First-principles data

Within ωB97M-V//r²SCAN+rVV10, the reaction Ni* + 2 Cl* + Hdmae(g) → Ni vacancy + NiCl(dmae)(g) + HCl(g) (dmae = 2-dimethylaminoethoxide) at a top Ni atom (originally bonded to 5 Cl) on NiCl2(10-14) (1.44 nm² cell) (remark: r2SCAN+rVV10 missed its lab check on which materials etch) is found to have an energy of the overall reaction per atom removed of 3.17 eV. The reaction Al* + 3 F* + 2 HI(g) → Al vacancy + AlFI2(g) + 2 HF(g) at a top Al atom (originally bonded to 4 F and 2 O) on AlOF in the amorphous phase (with surface reconstruction, 1.39 nm² surface cell) was studied in HSE06-D3(BJ)//r²SCAN+rVV10 (remark: r2SCAN+rVV10 missed its lab check on which materials etch; one site of one small amorphous model), where its energy of the overall reaction per atom removed equals 5.68 eV. The reaction Hf* + 4 Cl* + 3 H2(g) → Hf vacancy + HfH3Cl(g) + 3 HCl(g) at a top Hf atom (originally bonded to 4 O and 3 Cl) on chlorinated m-HfO₂(1̄11) with 9.2 Cl/nm² (1.31 nm^2 surface supercell) was studied in rev-vdW-DF2//r²SCAN+rVV10 (remark: r2SCAN+rVV10 missed its lab check on which materials etch; includes the strain of a crowded layer; may include a rearrangement of the surface), where its energy of the overall reaction per atom removed equals 7.09 eV. Within RPBE//r²SCAN+rVV10, the reaction Zr* + 4 F* + 3 HBr(g) → Zr vacancy + ZrFBr3(g) + 3 HF(g) at a top Zr atom (originally bonded to 6 F) on β-ZrF₄(100) surface (1.54 nm^2 surface supercell) (remark: r2SCAN+rVV10 missed its lab check on which materials etch) is found to have an energy of the overall reaction per atom removed of 1.35 eV. Within rev-vdW-DF2//r²SCAN+rVV10, the reaction Zn* + 2 F* + 2 PMe3(g) → Zn vacancy + ZnF2(PMe3)2(g) at a top Zn atom (originally bonded to 4 F and 1 O) on fluorinated (101̄0)-oriented wurtzite ZnO, fluorine areal density 11.9×10¹⁴ cm⁻² (1.34 nm^2 surface supercell) (remark: not checked against measurements; the surface is metastable, as it has a lower form) is found to have an energy of the overall reaction per atom removed of 0.47 eV. Within r²SCAN+rVV10, the etch reaction MgO(s) + 2 CH3OH(g) → Mg(OCH3)2(g) + H2O(g) of bulk solid MgO (space group Fm-3m) is found to have an energy of the overall reaction per atom removed of 3.28 eV. The etch reaction LaF3(s) + 3 HBr(g) → LaBr3(g) + 3 HF(g) of bulk solid LaF₃ (space group P-3c1) was studied in ωB97M-V//r²SCAN+rVV10 (remark: only r2SCAN+rVV10 has a lab check's verdict), where its energy of the overall reaction per atom removed equals 4.71 eV. The reaction Hf* + 4 F* + 2 CH3OH(g) → Hf vacancy + HfF2(OCH3)2(g) + 2 HF(g) at a top Hf atom (originally bonded to 6 F) on amorphous HfF4 (1.39 nm² cell) was studied in ωB97M-V//r²SCAN+rVV10 (remark: r2SCAN+rVV10 missed its lab check on which materials etch; one site of one small amorphous model), where its energy of the overall reaction per atom removed equals 3.80 eV. The reaction Al* + 3 Hacac(g) → Al vacancy holding 3 H + Al(acac)3(g) at a top Al atom (originally bonded to 3 O) on bare a-Al₂O₃ slab (1.11 nm^2 surface supercell) was studied in r²SCAN+rVV10 (remark: this method missed its lab check on which materials etch; one patch of a glass that a learned potential made), where its energy of the overall reaction per atom removed equals -3.95 eV. Within HSE06-D3(BJ)//r²SCAN+rVV10, the reaction Zr* + 4 F* + SiH4(g) → Zr vacancy + ZrHF3(g) + SiH3F(g) at a top Zr atom (originally bonded to already come out onto the surface, 6.4 Å from its site, and has 6 F) on ZrO₂(1̄11) (monoclinic, fluorinated surface, 18.0 F/nm²) (with surface reconstruction, 1.33 nm² surface cell) (remark: r2SCAN+rVV10 missed its lab check on which materials etch; the surface has many rebuilt forms, and lower ones may exist; the surface is metastable, as it has a lower form) is found to have an energy of the overall reaction per atom removed of 3.52 eV. Within r²SCAN+rVV10, the etch reaction ZnCl2(s) + en(g) → ZnCl2(en)(g) (en = ethylenediamine) of bulk solid ZnCl₂ (space group Pna21) is found to have an energy of the overall reaction per atom removed of -0.19 eV. The reaction Ti* + 4 F* + HCl(g) → Ti vacancy + TiF3Cl(g) + HF(g) at a top Ti atom (originally bonded to 4 O and 2 F) on fluorinated anatase TiO₂ (101) slab with 10.3 F atoms per square nanometre (1.16 nm^2 surface supercell) was studied in ωB97M-V//r²SCAN+rVV10 (remark: r2SCAN+rVV10 missed its lab check on which materials etch), where its energy of the overall reaction per atom removed equals 3.83 eV.